First-principles data

| compound | space group | functional | result |
|---|---|---|---|
| TaNb2W | P2/m | r2SCAN | Drude plasma frequency 7.32 eV; Fermi-surface rms average of vF 5.90 ×10⁵ m/s; ρ·λ 5.88 ×10⁻¹⁶ Ω m²; min. plasma freq. 6.81 eV; largest intraband plasma frequency 8.16 eV; ρλ product along the best axis 4.77 ×10⁻¹⁶ Ω m² |
| AgIr4S8 | C2/m | r2SCAN | Drude plasma frequency 1.81 eV; Fermi-surface rms average of vF 2.56 ×10⁵ m/s; ρ·λ 41.5 ×10⁻¹⁶ Ω m²; min. plasma freq. 0.91 eV; largest intraband plasma frequency 2.40 eV; ρλ product along the best axis 25.4 ×10⁻¹⁶ Ω m² |
| TaTcSi | P-62m | r2SCAN | Drude plasma frequency 2.80 eV; Fermi-surface rms average of vF 2.45 ×10⁵ m/s; ρ·λ 17.5 ×10⁻¹⁶ Ω m²; min. plasma freq. 2.34 eV; largest intraband plasma frequency 3.55 eV; ρλ product along the best axis 14.0 ×10⁻¹⁶ Ω m² |
| LaPdGa2Al | I-4m2 | r2SCAN | Drude plasma frequency 4.58 eV; Fermi-surface rms average of vF 6.14 ×10⁵ m/s; ρ·λ 15.3 ×10⁻¹⁶ Ω m²; min. plasma freq. 4.46 eV; largest intraband plasma frequency 4.82 eV; ρλ product along the best axis 13.1 ×10⁻¹⁶ Ω m² |
| TiU2Na3S6 | C2/m, monoclinic | r2SCAN | Drude plasma frequency 1.44 eV; Fermi-surface rms average of vF 2.66 ×10⁵ m/s; ρ·λ 64.9 ×10⁻¹⁶ Ω m²; min. plasma freq. 0.35 eV; largest intraband plasma frequency 1.77 eV; ρλ product along the best axis 43.5 ×10⁻¹⁶ Ω m² |
| IrRhGe2 | Pmn2_1, orthorhombic | r2SCAN | Drude plasma frequency 4.71 eV; Fermi-surface rms average of vF 5.27 ×10⁵ m/s; ρ·λ 12.3 ×10⁻¹⁶ Ω m²; min. plasma freq. 3.03 eV; largest intraband plasma frequency 6.27 eV; ρλ product along the best axis 7.52 ×10⁻¹⁶ Ω m² |
| SnPd2P | Pnma, orthorhombic | r2SCAN | Drude plasma frequency 4.09 eV; Fermi-surface rms average of vF 6.52 ×10⁵ m/s; ρ·λ 20.0 ×10⁻¹⁶ Ω m²; min. plasma freq. 2.76 eV; largest intraband plasma frequency 5.36 eV; ρλ product along the best axis 12.3 ×10⁻¹⁶ Ω m² |
| ScRuRhSi | F-43m | r2SCAN | Drude plasma frequency 1.47 eV; Fermi-surface rms average of vF 3.65 ×10⁵ m/s; ρ·λ 98.2 ×10⁻¹⁶ Ω m² |
| AlPdAu2 | P4/mmm, tetragonal | r2SCAN | Drude plasma frequency 6.53 eV; Fermi-surface rms average of vF 7.32 ×10⁵ m/s; ρ·λ 9.54 ×10⁻¹⁶ Ω m²; min. plasma freq. 5.42 eV; largest intraband plasma frequency 7.02 eV; ρλ product along the best axis 9.02 ×10⁻¹⁶ Ω m² |
| LiMn3Cl8 | C2/m | r2SCAN+U+rVV10 | Drude plasma frequency 0.89 eV; Fermi-surface rms average of vF 1.22 ×10⁵ m/s; ρ·λ 80.3 ×10⁻¹⁶ Ω m²; min. plasma freq. 0.25 eV; largest intraband plasma frequency 1.15 eV; ρλ product along the best axis 47.0 ×10⁻¹⁶ Ω m² |
| Sc2YSb | Cmcm, orthorhombic | r2SCAN+rVV10 | Drude plasma frequency 1.74 eV; Fermi-surface rms average of vF 1.79 ×10⁵ m/s; ρ·λ 33.5 ×10⁻¹⁶ Ω m²; min. plasma freq. 0.99 eV; largest intraband plasma frequency 2.37 eV; ρλ product along the best axis 19.7 ×10⁻¹⁶ Ω m² |
| CaY3 | R-3m | r2SCAN | Drude plasma frequency 1.76 eV; Fermi-surface rms average of vF 1.80 ×10⁵ m/s; ρ·λ 32.3 ×10⁻¹⁶ Ω m²; min. plasma freq. 1.69 eV; largest intraband plasma frequency 1.80 eV; ρλ product along the best axis 31.7 ×10⁻¹⁶ Ω m² |
| Ru4CaSi2 | Cmmm, orthorhombic | r2SCAN | Drude plasma frequency 2.54 eV; Fermi-surface rms average of vF 3.68 ×10⁵ m/s; ρ·λ 30.8 ×10⁻¹⁶ Ω m²; min. plasma freq. 1.22 eV; largest intraband plasma frequency 3.30 eV; ρλ product along the best axis 19.7 ×10⁻¹⁶ Ω m² |
| Al12Pd7Ca2 | P-6, hexagonal | r2SCAN | Drude plasma frequency 3.80 eV; Fermi-surface rms average of vF 5.30 ×10⁵ m/s; ρ·λ 20.4 ×10⁻¹⁶ Ω m²; min. plasma freq. 2.65 eV; largest intraband plasma frequency 5.42 eV; ρλ product along the best axis 11.3 ×10⁻¹⁶ Ω m² |
| In3Pd2IrMg3 | P-62m, hexagonal | r2SCAN | Drude plasma frequency 4.60 eV; Fermi-surface rms average of vF 6.43 ×10⁵ m/s; ρ·λ 16.2 ×10⁻¹⁶ Ω m²; min. plasma freq. 4.37 eV; largest intraband plasma frequency 4.72 eV; ρλ product along the best axis 16.1 ×10⁻¹⁶ Ω m² |
| NaMn3I8 | R-3m | r2SCAN+U+rVV10 | Drude plasma frequency 0.96 eV; Fermi-surface rms average of vF 1.28 ×10⁵ m/s; ρ·λ 76.7 ×10⁻¹⁶ Ω m²; min. plasma freq. 0.94 eV; largest intraband plasma frequency 0.98 eV; ρλ product along the best axis 72.2 ×10⁻¹⁶ Ω m² |
| Pt3SrGe2 | P6_3/mmc, hexagonal | r2SCAN | Drude plasma frequency 5.86 eV; Fermi-surface rms average of vF 8.49 ×10⁵ m/s; ρ·λ 13.4 ×10⁻¹⁶ Ω m²; min. plasma freq. 1.55 eV; largest intraband plasma frequency 7.10 eV; ρλ product along the best axis 9.30 ×10⁻¹⁶ Ω m² |
| IrMnHf2 | P4/mmm, tetragonal | r2SCAN | Drude plasma frequency 4.45 eV; Fermi-surface rms average of vF 6.73 ×10⁵ m/s; ρ·λ 17.3 ×10⁻¹⁶ Ω m²; min. plasma freq. 3.71 eV; largest intraband plasma frequency 5.64 eV; ρλ product along the best axis 11.1 ×10⁻¹⁶ Ω m² |
| RhNbTa2 | Fm-3m, cubic | r2SCAN | Drude plasma frequency 3.88 eV; Fermi-surface rms average of vF 4.40 ×10⁵ m/s; ρ·λ 16.1 ×10⁻¹⁶ Ω m² |
| Al4Ga2PdCa | P4/mmm, tetragonal | r2SCAN | Drude plasma frequency 5.34 eV; Fermi-surface rms average of vF 8.71 ×10⁵ m/s; ρ·λ 15.8 ×10⁻¹⁶ Ω m²; min. plasma freq. 4.67 eV; largest intraband plasma frequency 5.65 eV; ρλ product along the best axis 14.3 ×10⁻¹⁶ Ω m² |
| CoLuSi | Pnma, orthorhombic | r2SCAN | Drude plasma frequency 2.55 eV; Fermi-surface rms average of vF 2.62 ×10⁵ m/s; ρ·λ 21.0 ×10⁻¹⁶ Ω m²; min. plasma freq. 1.69 eV; largest intraband plasma frequency 3.39 eV; ρλ product along the best axis 11.5 ×10⁻¹⁶ Ω m² |
| In2AuSc | I4/mmm, tetragonal | r2SCAN | Drude plasma frequency 4.72 eV; Fermi-surface rms average of vF 7.77 ×10⁵ m/s; ρ·λ 17.8 ×10⁻¹⁶ Ω m²; min. plasma freq. 3.47 eV; largest intraband plasma frequency 5.24 eV; ρλ product along the best axis 14.7 ×10⁻¹⁶ Ω m² |
| CrPaAsO6 | P-31c | r2SCAN+U | Drude plasma frequency 1.23 eV; Fermi-surface rms average of vF 2.96 ×10⁵ m/s; ρ·λ 96.2 ×10⁻¹⁶ Ω m²; min. plasma freq. 1.20 eV; largest intraband plasma frequency 1.29 eV; ρλ product along the best axis 90.4 ×10⁻¹⁶ Ω m² |
| Y2Sc3Pd4Si6 | Immm | r2SCAN | Drude plasma frequency 2.22 eV; Fermi-surface rms average of vF 3.32 ×10⁵ m/s; ρ·λ 38.4 ×10⁻¹⁶ Ω m²; min. plasma freq. 1.58 eV; largest intraband plasma frequency 2.92 eV; ρλ product along the best axis 25.8 ×10⁻¹⁶ Ω m² |